Calculated properties

r²SCAN gives a (0001) slab of La5Si3 (space group P63/mcm, no. 193) (alternative termination) a work function of 2.14 eV.

r²SCAN gives MoPt3 (space group I4/mmm) a volume of 15.2 Å³ per atom.

r2SCAN+rVV10 predicts that Mg27Te16Se7S4 (space group F-43m) has a shear modulus of 38 GPa and a Young's modulus of 92 GPa.

r2SCAN+rVV10 gives ThSe (space group I41md, no. 109) a calculated band gap of 0.00 eV. Measurements on ThSe (Fm-3m) find a band gap of 0 eV (a metal, no gap).

r²SCAN predicts that a (201) slab of KCuSe2 (space group P4/mbm, no. 127) has a surface energy of 0.21 J/m².

the study of adsorption in HSE06 (starting from r2SCAN's structures) gives a (110) slab of NaInGe2O6 pyroxene (slab: large) an adsorption energy of OH by HSE06 of 2.08 eV.

r²SCAN predicts that Heusler Pd2MnIn has a density of 9.80 g/cm³, an energy above competing phases of -4 meV/atom, a cohesive energy of 4.02 eV/atom and a states at Fermi level of 0.41 per eV per atom.

HSE06 gives Sr5PbIr4O18 (space group P1, no. 1) a calculated band gap of 1.77 eV.

HSE06 predicts that CsPrTe2 (space group R-3m, no. 166) (remark: 4f levels left out) has a calculated least direct gap of 2.61 eV.

r2SCAN+rVV10 predicts that Cs3ICl2 (space group P4/mmm, no. 123) has a bulk modulus of 18 GPa.

r2SCAN+U gives Ni7FeO8 (space group I4/mmm, no. 139) a shear modulus of 99 GPa and a Young's modulus of 256 GPa.

revTPSS predicts that V2CrB6 (space group P6/mmm, no. 191) has a density of 5.28 g/cm³ and a states at Fermi level of 0.45 per eV per atom.

r²SCAN predicts that RhTaO4 (space group I41md) has a bulk modulus of 249 GPa.

HSE06 predicts that Cs2GeTe3 (space group C2/m) has a calculated band gap of 1.02 eV.

r2SCAN+U gives Co2Ga4O9 (space group P-3c1, no. 165) a magnetic moment of 0.00 μB per atom.

r²SCAN predicts that a neutral O vacancy in Ba2RuO3 (space group Immm) has a change of the net moment by a vacancy of 0.00 μB.